Calculated properties

hexagonal CsCl·3H<sub>2</sub>O (space group No. 174), gap: G0W0 by the Bethe-Salpeter equation (on r2SCAN's bands) -> S<sub>1</sub> exciton binding energy (BSE) 1.998 eV, first bright exciton energy above S<sub>1</sub> 0.000 meV, splitting between the lowest singlet and the first non-dark singlet 0.000 meV, total oscillator strength per unit volume of the lowest-energy bright exciton 0.22 per nm³, first bright exciton's oscillator strength in its most strongly absorbed polarisation 0.3 per nm³, energy of the lowest singlet exciton relative to the lowest triplet 447.4 meV
monoclinic KGeBrCl<sub>2</sub> (space group No. 11) by the Bethe-Salpeter equation (on r2SCAN's bands) -> S<sub>1</sub> exciton binding energy (BSE) 1.013 eV, first bright exciton energy above S<sub>1</sub> 31 meV, splitting between the lowest singlet and the first non-dark singlet 31 meV, total oscillator strength per unit volume of the lowest-energy bright exciton 4.67 per nm³, first bright exciton's oscillator strength in its most strongly absorbed polarisation 14.0 per nm³, energy of the lowest singlet exciton relative to the lowest triplet 639.8 meV
tetragonal Ba<sub>3</sub>Cu<sub>2</sub>S<sub>2</sub>F<sub>4</sub> (space group No. 139) by the Bethe-Salpeter equation (on r2SCAN's bands) -> S<sub>1</sub> exciton binding energy (BSE) 0.401 eV, energy of the lowest singlet exciton relative to the lowest triplet 38.7 meV
tetragonal Li<sub>2</sub>CN<sub>2</sub> (space group No. 139) by the Bethe-Salpeter equation (on r2SCAN's bands) -> S<sub>1</sub> exciton binding energy (BSE) 1.030 eV, energy of the lowest singlet exciton relative to the lowest triplet 634.7 meV
orthorhombic ZrNBr (space group No. 59) by the Bethe-Salpeter equation (on r2SCAN's bands) -> S<sub>1</sub> exciton binding energy (BSE) 0.311 eV, first bright exciton energy above S<sub>1</sub> 0.000 meV, total oscillator strength per unit volume of the lowest-energy bright exciton 0.53 per nm³, first bright exciton's oscillator strength in its most strongly absorbed polarisation 1.6 per nm³, energy of the lowest singlet exciton relative to the lowest triplet 19.4 meV
rock-salt CaO (space group Fm-3m) by the Bethe-Salpeter equation (on r2SCAN's bands) -> S<sub>1</sub> exciton binding energy (BSE) 0.586 eV, first bright exciton energy above S<sub>1</sub> 9 meV, splitting between the lowest singlet and the first non-dark singlet 9 meV, total oscillator strength per unit volume of the lowest-energy bright exciton 7.84 per nm³, first bright exciton's oscillator strength in its most strongly absorbed polarisation 7.8 per nm³, energy of the lowest singlet exciton relative to the lowest triplet 50.5 meV
TiSi3Se4S4 (space group P-4) by the Bethe-Salpeter equation (on r2SCAN's bands) -> S<sub>1</sub> exciton binding energy (BSE) 0.277 eV, first bright exciton energy above S<sub>1</sub> 0.000 meV, total oscillator strength per unit volume of the lowest-energy bright exciton 0.18 per nm³, energy of the lowest singlet exciton relative to the lowest triplet 45.3 meV
cubic K<sub>4</sub>HBr<sub>3</sub> (space group No. 221) by the Bethe-Salpeter equation (on r2SCAN's bands) -> S<sub>1</sub> exciton binding energy (BSE) 1.504 eV, first bright exciton energy above S<sub>1</sub> 0.000 meV, splitting between the lowest singlet and the first non-dark singlet 0.000 meV, total oscillator strength per unit volume of the lowest-energy bright exciton 5.77 per nm³, first bright exciton's oscillator strength in its most strongly absorbed polarisation 5.8 per nm³, energy of the lowest singlet exciton relative to the lowest triplet 764.1 meV
triclinic Hg<sub>3</sub>PoF<sub>6</sub> (space group No. 1) by the Bethe-Salpeter equation (on r2SCAN's bands) -> S<sub>1</sub> exciton binding energy (BSE) 0.621 eV, first bright exciton energy above S<sub>1</sub> 0.000 meV, total oscillator strength per unit volume of the lowest-energy bright exciton 6.13 per nm³, first bright exciton's oscillator strength in its most strongly absorbed polarisation 18.4 per nm³, energy of the lowest singlet exciton relative to the lowest triplet 656.7 meV
orthorhombic PSBr (space group No. 57) by the Bethe-Salpeter equation (on r2SCAN's bands) -> S<sub>1</sub> exciton binding energy (BSE) 0.936 eV, first bright exciton energy above S<sub>1</sub> 195 meV, energy of the lowest singlet exciton relative to the lowest triplet 449.3 meV
tetragonal CsBH<sub>4</sub> (space group No. 137) by the Bethe-Salpeter equation (on r2SCAN's bands) -> S<sub>1</sub> exciton binding energy (BSE) 1.384 eV, first bright exciton energy above S<sub>1</sub> 0.000 meV
tetragonal SnBrF<sub>3</sub> (space group No. 129) by the Bethe-Salpeter equation (on r2SCAN's bands) -> S<sub>1</sub> exciton binding energy (BSE) 1.046 eV, first bright exciton energy above S<sub>1</sub> 0.000 meV, total oscillator strength per unit volume of the lowest-energy bright exciton 0.22 per nm³, first bright exciton's oscillator strength in its most strongly absorbed polarisation 0.3 per nm³, energy of the lowest singlet exciton relative to the lowest triplet 314.4 meV
orthorhombic NaLiBeF<sub>4</sub> (space group No. 62), gap: G0W0 by the Bethe-Salpeter equation (on r2SCAN's bands) -> S<sub>1</sub> exciton binding energy (BSE) 2.136 eV, first bright exciton energy above S<sub>1</sub> 139 meV, splitting between the lowest singlet and the first non-dark singlet 139 meV, total oscillator strength per unit volume of the lowest-energy bright exciton 1.14 per nm³, first bright exciton's oscillator strength in its most strongly absorbed polarisation 3.4 per nm³, energy of the lowest singlet exciton relative to the lowest triplet 211.1 meV
LiCaH3 (space group Pm-3m), gap: G0W0 by the Bethe-Salpeter equation (on r2SCAN's bands) -> S<sub>1</sub> exciton binding energy (BSE) 0.181 eV, energy spacing from the lowest singlet (S<sub>1</sub>) to the first bright excitonic state 0.000 meV
monoclinic GaSeCl (space group No. 11) by the Bethe-Salpeter equation (on r2SCAN's bands) -> S<sub>1</sub> exciton binding energy (BSE) 0.617 eV, first bright exciton energy above S<sub>1</sub> 440 meV, energy of the lowest singlet exciton relative to the lowest triplet 289.3 meV
triclinic CsLiBe<sub>2</sub>Cl<sub>6</sub> (space group No. 1), gap: G0W0 by the Bethe-Salpeter equation (on r2SCAN's bands) -> S<sub>1</sub> exciton binding energy (BSE) 0.995 eV, first bright exciton energy above S<sub>1</sub> 145 meV, splitting between the lowest singlet and the first non-dark singlet 104 meV, total oscillator strength per unit volume of the lowest-energy bright exciton 0.54 per nm³, first bright exciton's oscillator strength in its most strongly absorbed polarisation 1.6 per nm³, energy of the lowest singlet exciton relative to the lowest triplet 169.1 meV